LAK with a full core hole on r²SCAN geometries predicts that an O atom (of a hydroxyl; neighbours In at 2.11 Å (which has 5 O), In at 2.15 Å (5 O); H at 0.990 Å; 0.99 Å from the defect) at interstitial H (charge +1; as a hydroxyl; nearest metals In at 2.6 Å, In at 2.6 Å, In at 2.7 Å, In at 3.2 Å and In at 3.5 Å) in amorphous mixed oxide of indium, gallium and zinc in the atomic proportions 4:1:1 (remark: such values missed their lab check; a learned potential made the glass; the structure isn't a minimum in HSE06) has an O K-edge absorption onset shift relative to the same atom without the defect of 1.80 eV and an O K-edge absorption centroid shift relative to the same atom without the defect of 1.17 eV.
r²SCAN with half a core hole gives an O atom (neighbours In at 2.06 Å (which has 4 O), In at 2.20 Å (6 O), In at 2.20 Å (6 O), In at 2.42 Å (5 O); 2.83 Å from the defect) at an O vacancy (charge 0; the missing O was bonded to 2 In and 1 Ga; nearest metals Ga at 1.8 Å, In at 2.1 Å, In at 2.6 Å, In at 3.1 Å and In at 3.2 Å) in amorphous mixed oxide of indium, gallium and zinc in the atomic proportions 10:1:1 (remark: such values missed their lab check; a learned potential made the glass; it may ionize in a larger cell) an O K-edge absorption onset shift relative to the same atom without the defect of -0.58 eV and an O K-edge absorption centroid shift relative to the same atom without the defect of -0.04 eV.
r²SCAN with half a core hole predicts that an O atom (neighbours In at 2.03 Å (which has 5 O), In at 2.19 Å (6 O), In at 2.21 Å (6 O), In at 2.22 Å (5 O); 2.58 Å from the defect) at an O vacancy (charge +2; the missing O was bonded to 4 In; nearest metals In at 1.9 Å, In at 2.3 Å, In at 2.6 Å, In at 2.8 Å and In at 3.0 Å) in non-crystalline In<sub>2</sub>O<sub>3</sub> (remark: such values missed their lab check; a learned potential made the glass) has an O K-edge absorption onset shift relative to the same atom without the defect of -0.19 eV and an O K-edge absorption centroid shift relative to the same atom without the defect of -0.40 eV.
r²SCAN with a full core hole gives an O atom (of a hydroxyl; neighbours Zn at 2.01 Å (which has 4 O), Zn at 2.09 Å (5 O), In at 2.21 Å (6 O); H at 0.974 Å; 0.97 Å from the defect) at interstitial H (charge +1; as a hydroxyl; nearest metals Zn at 2.3 Å, Zn at 2.5 Å, Zn at 2.5 Å, In at 2.6 Å and Ga at 2.7 Å) in amorphous mixed oxide of indium, gallium and zinc in the atomic proportions 1:1:4 (remark: such values missed their lab check; a learned potential made the glass) an O K-edge absorption onset shift relative to the same atom without the defect of 1.89 eV and an O K-edge absorption centroid shift relative to the same atom without the defect of 1.11 eV.
r²SCAN with half a core hole predicts that an O atom (neighbours Zn at 1.90 Å (which has 4 O), Zn at 1.96 Å (4 O), In at 2.18 Å (5 O), In at 2.44 Å (6 O); 1.56 Å from the defect) at an O vacancy (charge +2; the missing O was bonded to 3 In and 2 Zn; nearest metals In at 2.0 Å, In at 2.4 Å, Zn at 2.5 Å, Zn at 2.7 Å and In at 2.7 Å) in indium zinc oxide (amorphous, 1 In per 1 Zn) (remark: such values missed their lab check; a learned potential made the glass) has an O K-edge absorption onset shift relative to the same atom without the defect of -0.42 eV and an O K-edge absorption centroid shift relative to the same atom without the defect of -0.23 eV.
r²SCAN with a full core hole predicts that an O atom (of a hydroxyl; neighbours Zn at 2.02 Å (which has 4 O), Zn at 2.05 Å (4 O), In at 2.30 Å (6 O); H at 0.993 Å; 0.99 Å from the defect) at interstitial H (charge +1; as a hydroxyl; nearest metals Zn at 2.3 Å, Zn at 2.4 Å, In at 2.7 Å, In at 2.8 Å and Ga at 2.9 Å) in amorphous mixed oxide of indium, gallium and zinc in the atomic proportions 4:2:3 (remark: such values missed their lab check; a learned potential made the glass; the structure isn't a minimum in HSE06; includes a lasting rearrangement of the glass) has an O K-edge absorption onset shift relative to the same atom without the defect of 1.64 eV and an O K-edge absorption centroid shift relative to the same atom without the defect of 1.04 eV.
r²SCAN with a full core hole gives an O atom (neighbours Ga at 1.88 Å (which has 4 O), Ga at 1.94 Å (5 O), In at 2.12 Å (5 O); 2.93 Å from the defect) at an O vacancy (charge 0; the missing O was bonded to 3 In and 1 Ga; nearest metals Ga at 1.6 Å, In at 1.9 Å, In at 2.4 Å, In at 2.5 Å and In at 3.7 Å) in indium gallium oxide (amorphous, 3 In per 1 Ga) (remark: such values missed their lab check; a learned potential made the glass) an O K-edge absorption onset shift relative to the same atom without the defect of -0.35 eV and an O K-edge absorption centroid shift relative to the same atom without the defect of -0.05 eV.
r²SCAN with half a core hole predicts that an O atom (neighbours Ga at 1.81 Å (which has 4 O), Ga at 1.86 Å (4 O), In at 2.23 Å (6 O); 2.62 Å from the defect) at an O vacancy (charge +2; the missing O was bonded to 1 In, 1 Ga and 2 Zn; nearest metals Zn at 1.9 Å, Ga at 2.1 Å, Zn at 2.5 Å, In at 3.0 Å and Ga at 3.1 Å) in non-crystalline InGaZnO<sub>4</sub> (remark: such values missed their lab check; a learned potential made the glass) has an O K-edge absorption onset shift relative to the same atom without the defect of 0.05 eV and an O K-edge absorption centroid shift relative to the same atom without the defect of 0.09 eV.